Simulation summary

Task: estimate the r2SCAN+rVV10 result for the (100) surface of Cd4TeSe3 (space group P-43m).
Answer: surface energy 0.5 J/m²

Q: What does r2SCAN give for a (0 0 1)-oriented surface of CaCo2Ge2 (space group No. 139)?
A: The surface energy is 1.2 J/m².

Task: estimate the r2SCAN result for a (1 1 0)-oriented surface of Mn3Fe4 (space group No. 139).
Answer: surface energy 2.0 J/m²

Q: What does r2SCAN give for a (1 0 1)-oriented surface of MnAl2Si (space group No. 136) (spin polarization neglected) (remark: may be polar)?
A: The surface energy is 1.9 J/m².

Task: estimate the r2SCAN+rVV10 result for the (010) surface of AgCdInS3 (space group Cc).
Answer: surface energy 0.5 J/m²

Q: What does r2SCAN give for the (011) surface of Li2Sn(OH)6 (space group P21/c)?
A: The surface energy is 0.4 J/m².

Task: estimate the r2SCAN result for the (310) surface of Zr2Ir (space group I4/mcm).
Answer: surface energy 1.9 J/m²

Q: What does r2SCAN give for a (1 0 3)-oriented surface of Nb6Sn5 (space group No. 71)?
A: The surface energy is 1.5 J/m².

Task: estimate the r2SCAN result for the (210) surface of BeGeN2 (space group Pna21).
Answer: surface energy 2.3 J/m²

Q: What does r2SCAN+U give for a (1 1 0)-oriented surface of MnF2 (space group No. 225) (remark: perhaps lowered by a distortion)?
A: The surface energy is 0.6 J/m².

Q: What does r2SCAN give for a (1 1 1)-oriented surface of MnCo2Ga4 (space group No. 123)?
A: The surface energy is 1.5 J/m².

Task: estimate the r2SCAN+U result for a (0 0 1)-oriented surface of MgFeGaO4 (space group No. 74).
Answer: surface energy 1.4 J/m²